Formula & Case & Method & Remark & Barrier height from the adsorbed reactant to the transition state [eV] \\
\hline
the reaction Al(CH3)3* → Al(CH3)2* + CH3* on Rh(211) precovered with 1.7 hfac per nm² & 1.78 nm² cell, hfac: hexafluoroacetylacetonate & r2SCAN+rVV10//rev-vdW-DF2 & the same calculation in rev-vdW-DF2 missed its lab check on clean surfaces' barriers; the layer rearranges into a higher form than its reference, and a lower one may exist; an adsorbed state may be short-lived; it may split as it lands; the layer has a lower arrangement that the search missed; the search may have missed a lower arrangement of the layer; the slab's lower magnetic state isn't used & 0.63 \\
reaction Ni(Me-amd)* → Ni(CH3NC(CH3)NCH2)* + H* on Ni/Si-terminated NiSi(010) (axes b < a < c) & Me-amd: N,N'-dimethylacetamidinate & rev-vdW-DF2 & this method missed its lab check & 1.17 \\
reaction MoCp2Cl2* → Mo(cyclo[CCHCHCHCH])CpCl2* + H* on Mo(110) precovered with 5.7 CH3 per nm² & 1.75 nm² surface supercell & r2SCAN+rVV10//rev-vdW-DF2 & the same calculation in rev-vdW-DF2 missed its lab check on clean surfaces' barriers; an adsorbed state may be short-lived & 0.29 \\
reaction Hf(N(CH3)2)Cp(NH)* → HfCp(NH)* + N(CH3)2* on Hf/N-terminated HfN(100) & - & RPBE//rev-vdW-DF2 & - & 1.34 \\